| Formula | Space group | Functional | Result |
|---|---|---|---|
| CrO(PO4) | P-1 | r²SCAN+U+rVV10 | nearest neighbours (P–O) 1.50 Å; nearest neighbours (Cr–O) 1.55 Å |
| NaNbOCl4 | C2 | r²SCAN+rVV10 | nearest neighbours (Nb–O) 1.77 Å; nearest neighbours (Nb–Cl) 2.38 Å; nearest neighbours (Na–Cl) 2.92 Å |
| hexagonal Ni6CuZn | P-6m2 | DFT (r2SCAN) | nearest neighbours (Ni–Ni) 2.44 Å; nearest neighbours (Ni–Cu) 2.48 Å; nearest neighbours (Ni–Zn) 2.48 Å |
| rhombohedral Cs4KTl3Br8 | R-3m | r²SCAN+rVV10 | nearest neighbours (K–Br) 3.31 Å; nearest neighbours (Tl–Br) 3.34 Å; nearest neighbours (Cs–Br) 3.56 Å |
| rhombohedral Hf2Mn3Ge | R-3m | DFT (r2SCAN) | nearest neighbours (Mn–Mn) 2.54 Å; nearest neighbours (Mn–Ge) 2.57 Å; nearest neighbours (Hf–Mn) 2.98 Å |
| La8RhIn3 | P63mc | DFT (r2SCAN) | nearest neighbours (La–Rh) 2.90 Å; nearest neighbours (La–In) 3.27 Å; nearest neighbours (La–La) 3.38 Å |
| Ca13In6F43 | R3 | DFT (r2SCAN) | nearest neighbours (In–F) 2.14 Å; nearest neighbours (Ca–F) 2.29 Å |
| Hf3MnAl3Ge2 | P-62m | DFT (r2SCAN) | nearest neighbours (Mn–Al) 2.50 Å; nearest neighbours (Al–Ge) 2.60 Å; nearest neighbours (Hf–Mn) 2.63 Å |
| GaHfTe | P4/nmm | DFT (r2SCAN) | nearest neighbours (Ga–Ga) 2.71 Å; nearest neighbours (Hf–Te) 2.91 Å |
| cubic Zr4MoNi | F-43m | DFT (r2SCAN) | nearest neighbours (Zr–Ni) 2.59 Å; nearest neighbours (Mo–Mo) 2.88 Å; nearest neighbours (Zr–Mo) 2.95 Å |
| rhombohedral Pr7BBr12 | R-3 | r²SCAN+rVV10 | nearest neighbours (Pr–B) 2.68 Å; nearest neighbours (Pr–Br) 2.97 Å |
| monoclinic C4H4N8O2 | P21/c | r²SCAN+rVV10 | nearest neighbours (H–N) 1.02 Å; nearest neighbours (C–H) 1.08 Å; nearest neighbours (C–O) 1.22 Å; nearest neighbours (N–N) 1.25 Å; nearest neighbours (C–N) 1.29 Å |
| cubic Mo2Co21B6 | Fm-3m | DFT (r2SCAN) | nearest neighbours (Co–B) 2.06 Å; nearest neighbours (Co–Co) 2.32 Å; nearest neighbours (Mo–Co) 2.38 Å |
| orthorhombic LaMg4Zn2 | Cmmm | DFT (r2SCAN) | nearest neighbours (Zn–Zn) 2.43 Å; nearest neighbours (Mg–Zn) 2.74 Å; nearest neighbours (La–Zn) 3.40 Å |
| orthorhombic CaIrAl4 | Pmma | DFT (r2SCAN) | nearest neighbours (Ir–Al) 2.38 Å; nearest neighbours (Ca–Ir) 2.96 Å |
| Mn5Pd6Cu | Immm | DFT (r2SCAN) | nearest neighbours (Mn–Pd) 2.67 Å; nearest neighbours (Pd–Cu) 2.68 Å |